Computed values

formula, space group, functional, remark, ρ_calc [g/cm3]
YAlTe3, "Ama2, #40", r2SCAN+rVV10, elastically unstable, 4.58